Computed values

formula; system; functional; remark; net spin on all the As atoms [electrons]; net spin on all the Ga atoms [electrons]; net spin on all the Zn atoms [electrons]
zinc blende gallium(III) arsenide; pair made of Ga on the As site and Zn on the Ga site, net charge 0, electron spin 1/2, roughly Cs local symmetry; DFT-HSE06; probably depends on the cell's size; 0.42; 0.57; 0.00